DFT results

methylated amorphous SiO2 (a model of SiOCH), with 2.8 Si-CH3 and 1.4 OH per nm², bis(dimethylamino)dimethylsilane adsorbed, 1.45 nm² cell | HSE06-D3(BJ)//r2SCAN+rVV10 (remark: not checked against measurements; one patch of a glass that a learned potential made; the slab may have a lower form) | E_ads of the molecule (negative = bound) -0.95 eV
amorphous Si3N4 film surface with NH2 and NH site densities of 4.3 and 4.3 nm⁻², respectively, bis(acetylacetonato)dioxomolybdenum adsorbed on a full inhibitor layer of acetic acid (bound by AcOH + NH2* → C2H3O2* + NH3; 4.3 per nm²), less one molecule per cell,, simulation cell cross-section 1.16 nm² | rev-vdW-DF2//r2SCAN+rVV10 (remark: not checked against measurements; crowded by its periodic images; one patch of a glass that a learned potential made; the slab has a lower form) | E_ads of the molecule (negative = bound) -0.89 eV
a-Al2O3 with an OH site density of 7.2 sites/nm², GaCl3 adsorbed on a full inhibitor layer of (dimethylamino)trimethylsilane (bound by SiMe3(NMe2) + H* → SiC3H9* + C2H7N; 2.7 per nm²), less one molecule per cell,, simulation cell cross-section 1.11 nm² | ωB97M-V//r2SCAN+rVV10 (remark: not checked against measurements; one patch of a glass that a learned potential made; the slab has a lower form) | E_ads of the molecule (negative = bound) -2.22 eV
pristine W(110), MoOCl4 adsorbed on a full inhibitor layer of acetylacetone (enol) (bound by Hacac → C5H7O2* + ½ H2; 2.7 per nm²), simulation cell cross-section 1.48 nm² | rev-vdW-DF2//r2SCAN+rVV10 (remark: not checked against measurements; the adsorbed precursor is ionized, so this holds only at about one per cell) | E_ads of the molecule (negative = bound) -1.42 eV
bare TiN(100), bis(ethylcyclopentadienyl)ruthenium adsorbed on a full inhibitor layer of acetic acid (bound by AcOH → C2H3O2* + ½ H2; 5.6 per nm²), 1.78 nm² cell | rev-vdW-DF2//r2SCAN+rVV10 (remark: not checked against measurements) | E_ads of the molecule (negative = bound) -0.48 eV
bare Ru(0001), AlCl3 adsorbed on a full inhibitor layer of aniline (bound by aniline → C6H6N* + ½ H2; 1.9 per nm²), less one molecule per cell,, 1.57 nm² cell | rev-vdW-DF2//r2SCAN+rVV10 (remark: not checked against measurements) | E_ads of the molecule (negative = bound) -2.47 eV
amorphous HfO2 with 6.7 OH per nm², tetrakis(ethylmethylamido)hafnium adsorbed on a full inhibitor layer of acetic acid (bound by AcOH + OH* → C2H3O2* + H2O; 6.7 per nm²), less one molecule per cell,, 1.19 nm² cell | r2SCAN+rVV10 (remark: not checked against measurements; crowded by its periodic images; one patch of a glass that a learned potential made) | E_ads of the molecule (negative = bound) -0.90 eV
Cu2O(100) with a bridging OH density of 5.6 nm⁻², as a model of the native oxide on Cu, tetrakis(dimethylamido)zirconium adsorbed, simulation cell cross-section 1.43 nm² | HSE06-D3(BJ)//r2SCAN+rVV10 (remark: not checked against measurements; includes a rearrangement of the surface) | E_ads of the molecule (negative = bound) -1.54 eV